molybdenum hemicarbide (Mo2C) (Pbcn, #60), Mn diffusing by the vacancy mechanism, Mo-site substitution plus Mo vacancy, a < c < b cell convention by optB86b-vdW on r2SCAN geometries → magnetic moment of Mn (in the lowest state) 2.25 μB
Ta2AlC (P63/mmc, #194), Mn hopping between interstitial positions by PBEsol on r2SCAN geometries → magnetic moment of Mn (in the lowest state) 1.47 μB